Computed values

With DFT-PBE, we obtain for ZrTi₃O₈ (zirconium titanium oxide) (Cmmm) a unit cell dimension a of 6.625 Å, a cell parameter along the b axis of 6.684 Å, a unit-cell parameter c of 6.094 Å, a density ρ of 4.465 g/cc and a mean distance to the closest neighbouring atom of 1.975 Å.

Calculations on Fe3Pt2Co3 (P-4m2) (-0.5% biaxial strain in the (001) plane) with DFT-PBE yield a unit cell dimension a of 3.659 Å, a unit-cell parameter c of 7.521 Å, a density ρ of 12.12 g/cc, a mean distance to the closest neighbouring atom of 2.587 Å, a smallest first-neighbour distance of platinum of 2.587 Å and a largest Pt–ligand distance in the first coordination shell of 2.651 Å.